Simulation summary

K4Zn7Sn6Sb10 (potassium zinc tin antimonide) (No. 161), temperature: 300 | Boltzmann equation in PBEsol | mean relative phonon linewidth at room temperature (BTE, PBEsol): 8.00 %
NiGa12O19 (nickel gallium oxide) (No. 148), temperature: 300 | Boltzmann equation in PBEsol | mean relative phonon linewidth at room temperature (BTE, PBEsol): 1.69 % | ratio of off-diagonal to total phonon thermal conductivity at room temperature in a PBEsol BTE calculation: 9.35 %